Simulation summary

Hf5Ga6 in Cmmm, neutral Hf vacancy defect (site 1 of 3), Hf-rich limit, 44-atom supercell / PBEsol / E_f 3.28 eV
Zr2Co2Au in P4/mbm, neutral Co vacancy, 30-atom cell, from the pure elements / PBEsol / E_f 0.47 eV
La5Pd5Zn2 in C2/m, neutral La vacancy (10-fold site), 36-atom cell, from the pure elements / PBEsol / E_f 2.25 eV
Co9Se8 in I4/mmm, neutral Co vacancy defect (7-fold site), Se-rich limit, 34-atom supercell / rev-vdW-DF2 (remark: doubtful: it includes the strain energy of another functional's geometry) / E_f -0.13 eV
TiIr2In in P4/mmm, neutral N interstitial defect, 32-atom host supercell, chemical potentials taken from the elemental phases / HSE06 (remark: doubtful: it includes the strain energy of another functional's geometry) / E_f 0.34 eV
KLaSiSe4 in P2_1, neutral La vacancy defect, 28-atom host supercell, chemical potentials taken from the elemental phases / optB88-vdW (remark: doubtful: it includes the strain energy of another functional's geometry) / E_f 7.82 eV
SrRhGa3 in I4mm, neutral Ga vacancy (5-fold site), 25-atom cell, from the pure elements / PBEsol / E_f 1.62 eV
Mg3Cd4ZnO8 in Pmm2, neutral Cd vacancy defect (site 2 of 3), 32-atom host supercell, chemical potentials taken from the elemental phases / N12 (remark: doubtful: it includes the strain energy of another functional's geometry) / E_f 3.42 eV
YScN2 in R3m, neutral N self-interstitial, 48-atom host supercell, chemical potentials taken from the elemental phases / PBEsol (remark: doubtful: it relaxed to a cell whose proportions differ from the given one's by over 8%) / E_f 2.40 eV
GaS (gallium monosulfide) in Pnnm, neutral Ga vacancy defect, S-rich limit, 64-atom supercell / LDA (remark: doubtful: it includes the strain energy of another functional's geometry) / E_f 1.93 eV
HfZrSn2S8 in P2/m, neutral Sn vacancy defect (site 2 of 2), 24-atom host supercell, chemical potentials taken from the elemental phases / rVV10 / E_f 4.15 eV
Fe4Pt5Ni4 in P-1, neutral Fe vacancy defect, 26-atom host supercell, chemical potentials taken from the elemental phases / PET-OMat-S (machine-learned potential) / E_f 1.41 eV